Computed values

We ran HSE06 on r²SCAN geometries on an In atom (neighbours O at 2.06, 2.13, 2.17, 2.18, 2.28 and 2.42 Å; nearest metal In at 3.28 Å; 4.45 Å from the defect) at an O vacancy (charge +1; the missing O was bonded to 2 In and 2 Zn; nearest metals In at 1.8 Å, In at 2.1 Å, Zn at 2.2 Å, Zn at 2.3 Å and Ga at 3.4 Å) in low-density a-InGaZnO4 (ρ = 5.24 g/cm³) (remark: not checked against measurements; a learned potential made the glass; this method's Ga and In couplings were 30 to 70% too small in two measured radicals; the isotropic part lacks core polarization; this form is never the stable one in HSE06) and found that its isotropic ¹¹⁵In hyperfine coupling is 50.8 MHz, its principal ¹¹⁵In hyperfine value (smallest in size) is 48.2 MHz, its principal ¹¹⁵In hyperfine value (middle in size) is 48.6 MHz and its principal ¹¹⁵In hyperfine value (largest in size) is 55.7 MHz.